{"compound": "a regular Si-Si bond with added O near the interface of SiO2 on Si(001) (model 2)", "system": "1.9 Å into the Si from interface 1", "method": "HSE06", "remark": "one site in one model; not checked against measurements", "defect passivation energy with chemical potentials set by O2 molecules (Fermi energy at Si midgap, negative if exothermic) [eV]": -4.54, "reaction energy for defect + H2O → passivated defect + H2 (negative if exothermic), Fermi level at midgap of Si [eV]": -1.92}
{"compound": "O added to a Si dangling bond backed by two C and one N, near the interface between nitrided SiO2 and the (11-20) face of 4H-SiC", "system": "0.7 Å from interface 2, 4H-SiC side", "method": "HISS", "remark": "one site in one model; the site was built around H, so may be tight; a lower structure may be missing; not checked against measurements", "ΔE_pass (molecular O2 reference, EF at 4H-SiC midgap, negative if exothermic) [eV]": -2.91, "passivation reaction energy (negative if exothermic) from H2O, releasing H2 (Fermi level at mid-gap of 4H-SiC) [eV]": -0.15}